DFT results

Compound; Symmetry; Functional; Result
Pt₂Cu₃Ga; #25; r²SCAN; states at the Fermi level 0.25 per eV per atom
Cu₆GaSn; #187; r²SCAN; energy of formation -0.02 eV/atom